First-principles data

[HSE06 ΔSCF on r2SCAN+rVV10 geometries] bare GaN(10-10), surface Ga atom (bonded to 3 N, and to Pt of the adsorbate; level with the adsorbate-free surface's top heavy atom) beside reacted Pt(MeCp)Me3 (split into C8H13Pt (on Ga and N) and CH3 (on Ga)), coverage 1.01 per nm² (remark: its lab check passed, but had no case like this; its calibration, in a metal, may not carry over; other products may be lower): E_B(Ga 2p3/2) (adsorbate-free surface E_vac = 0, calibrated to one experimental line) = 1121.53 eV
[HSE06 on r2SCAN geometries] amorphous Ga-Zn oxide (Ga:Zn = 1:2), Zn atom (neighbours O at 1.85, 1.90, 2.03 and 2.31 Å; nearest metal Zn at 2.82 Å; 2.3 Å from the defect) at an O vacancy (charge +2; the missing O was bonded to 1 Ga and 2 Zn; nearest metals Zn at 2.3 Å, Zn at 2.6 Å, Ga at 2.9 Å, Zn at 3.1 Å and Zn at 3.1 Å) (remark: such values missed their lab check; a learned potential made the glass; the sign means little, as η is near 1): ⁶⁷Zn C_Q = -40.2 MHz, quadrupole asymmetry parameter η = 0.97
[HSE06] cubic GaAl3P4 (space group P-43m), cobalt replacing aluminum (Co(Al)), ordered phase of the alloy: distance between Co and its nearest neighbor P in the +1 charge state = 2.30 Å, displacement of Co from the lattice site in charge state +1 = 0.02 Å, distance between Co and its nearest neighbor P in the 0 charge state = 2.33 Å, displacement of Co from the lattice site in charge state 0 = 0.00 Å, distance between Co and its nearest neighbor P in the -1 charge state = 2.34 Å, displacement of Co from the lattice site in charge state -1 = 0.00 Å
[RPBE//r2SCAN+rVV10] β-Si3N4(0001) with surface Si-H and NH densities of 6.0 and 6.0 nm⁻², etch step (*N)2(*NH)SiH + HF(g) + H2O(g) → (*N)(*NH)SiHF + *NH + H2O(g) (HF breaking the Si-N back bond (to *N), with H2O as the proton's relay), in-plane cell area of 1.50 nm² (remark: r2SCAN+rVV10 missed its lab check on barriers; a better way to the gas may need less): max(E_later − E_earlier) over all pairs of states on the reaction pathway, desorption included = 0.93 eV
[optB86b-vdW on r2SCAN geometries] MoSi2 (space group I4/mmm), Nb migration by the vacancy mechanism, on Mo's site, paired with a vacancy of Mo, rich limits set by the pure elements or spontaneous vacancies, ignoring other compounds (remark: the same calculation in r2SCAN missed its lab check; may not be converged with the cell's size; a structure wasn't relaxed in its final electronic state; an upper bound; diffusion in real samples may be far faster): activation energy of diffusion with equilibrium vacancies, Mo-rich = 9.56 eV, activation energy of diffusion with equilibrium vacancies, Si-rich = 8.18 eV
[HSE06-D3(BJ)//r2SCAN+rVV10] (100) HfF4 with one additional HfF4 unit, reaction Hf(OCH3)3* + F* → HfF(OCH3)3(g) at the added Hf atom (originally bonded to 6 F), cell area 1.52 nm² (remark: not checked against measurements): E_des of the etch product = 2.71 eV
[r2SCAN+rVV10//rev-vdW-DF2] reaction Hf(MeCp)(NH3)* → Hf(NH3)* + (MeCp)* on Hf/N-terminated HfN(100) (remark: the same calculation in rev-vdW-DF2 missed its lab check; the saddle has no imaginary mode on a rigid slab; DFT didn't follow the whole path): activation barrier relative to the adsorbed reactant = 1.08 eV
[RPBE on rescaled r2SCAN geometries] hexagonal TaN (space group P-62m), one Br atom captured by the N monovacancy, Br coordination: 5 Ta + 6 N, vacancy E_f included, Br ref.: HBr with H2 evolved, N ref.: pure element (remark: not checked against measurements): energy of solution ΔE_sol (ZPE not included) = 9.16 eV, solution energy with zero-point vibrational energy (ZPVE) evaluated at the r2SCAN level = 9.19 eV
[r2SCAN+rVV10//rev-vdW-DF2] surface reaction Al(C2H5)3(a) → Al(C2H5)2(a) + C2H5(a) on Al-terminated θ-CuAl2(001) with a pre-existing C2H5 adlayer of density 6.2 nm⁻², A = 1.46 nm² (remark: the same calculation in rev-vdW-DF2 missed its lab check on clean surfaces' barriers; the layer has a lower arrangement that the search missed; the surface itself rearranges; the layer rearranges into a higher form than its reference, and a lower one may exist): saddle-point energy with respect to the gaseous reactant = 1.10 eV
[LDA] Mn_Co at the Σ9 (221)[1-10] STGB in fluorite-type CoSi2, boundary loaded with 2.36 solute atoms per nm² (remark: a lower, rearranged form isn't counted; the functionals differ on the solute's moment): magnetic moment of the Mn solute = 0.71 μB
[r²SCAN] amorphous ternary oxide containing indium and zinc in a mole ratio of 5 to 1, O atom (bonded to 3 In and 1 Zn; 3.10 Å from the defect) at an O vacancy (charge 0; the missing O was bonded to 3 In; nearest metals In at 1.6 Å, In at 1.7 Å, In at 2.0 Å and In at 3.8 Å) (remark: such values missed their lab check; a learned potential made the glass): ¹⁷O quadrupole coupling C_Q (eQV_zz/h) = -2.15 MHz, quadrupole asymmetry parameter η = 0.67
[r2SCAN+rVV10] a-ZnSnO3, reaction Sn-O + NH3 → Sn-NH2 + H-O of one molecule with one Sn-O bond, single representative site, r(Sn–O) = 2.03 Å, 6 O on the attacked Sn, 1 Zn + 2 Sn on the leaving O, angles to the bond 106°/128° (remark: barely checked against measurements; a learned potential made the glass; other bonds change too; probably about 0.2 eV too low, to judge by coupled cluster on molecules; the search is unsure in glasses with a metal; includes the molecule's move from another atom, where it may react more easily; a higher saddle may lie on the way): ΔE‡ relative to the molecule's lowest minimum beside the bond = 1.27 eV
[r²SCAN] single interstitial Bi atom in a-TiB2, relaxed from the largest voids, site-averaged (remark: this method missed its lab check; a learned potential made the glass; the glass settled further at some sites; single hops understate the barrier to diffusion): lowest hopping barrier (single jump) = 4.77 eV
[r2SCAN on r2SCAN+rVV10 geometries] adsorbate-free Al (111) facet, reacted Pt(MeCp)Me3 (split into C3H9Pt (on Al) and C6H7 (on Al)), adsorption density 0.91 nm⁻² (remark: other products may be lower): work function of the adsorbate-covered surface = 3.56 eV
[HSE06] h-BN (space group P63/mmc), Mg on B's site next to interstitial H, at the measured lattice, charge +1, spin 1/2, about C1 symmetry, nucleus: N with 2 B at 1.41 to 1.42 Å and 1 Mg at 1.96 Å, 2.69 Å from the atom with the most spin: isotropic part of the nitrogen-14 hyperfine tensor = 28.9 MHz, ¹⁴N anisotropic hyperfine constant b (A∥ = a + 2b) = 11.6 MHz, e²Qq/h (¹⁴N) = -1.16 MHz, η = 0.73, net unpaired spin inside the atomic Voronoi polyhedron = 0.215 electrons, s-orbital spin population in the atom's PAW sphere = 0.013 electrons
[LAK on r2SCAN geometries] amorphous Ga-Zn oxide (Ga:Zn = 2:1), H atom (of a hydroxyl; nearest O at 1.008 and 1.56 Å; its O has Ga at 1.92 Å (which has 4 O), Zn at 2.05 Å (3 O), Zn at 2.28 Å (5 O)) at interstitial H (charge -1; as a hydroxyl; nearest metals Ga at 2.3 Å, Zn at 2.4 Å, Ga at 2.5 Å, Ga at 2.5 Å and Zn at 2.7 Å) (remark: such values missed their lab check, which had only other elements; a learned potential made the glass; metals trap two of the electrons; includes a lasting rearrangement of the glass): ²H quadrupole coupling constant C_Q = 0.167 MHz, quadrupole asymmetry parameter η = 0.13